gas-phase dissociation Se2⁺ → Se⁺ + Se, parent molecule: diselenium
functional: ωB97M-V//ωB97X-D3(BJ)
remark: not checked against measurements
dissociation energy at 0 K: 3.98 eV

the gas-phase dissociation RhBr3⁺ → RhBr2⁺ + Br
functional: ωB97M-V//ωB97X-D3(BJ)
remark: not checked against measurements; a ground state's spin is unsure; the ion may have a lower form
dissociation energy at 0 K: 1.52 eV

gas-phase dissociation Nb(NtBu)H3⁻ → Nb(NtBu)H2 + H⁻
functional: ωB97M-V//ωB97X-D3(BJ)
remark: not checked against measurements
dissociation energy at 0 K: 3.37 eV

gas-phase NH₂ elimination from MgH(NH₂)⁻ yielding MgH⁻
functional: ωB97M-V//ωB97X-D3(BJ)
remark: not checked against measurements; the ion is at best metastable
dissociation energy at 0 K: 2.83 eV